Computed values

## chalcopyrite MgSiAs2 (I-42d)
DFT (PBEsol) results
atomic volume: 23.3 Å³ per atom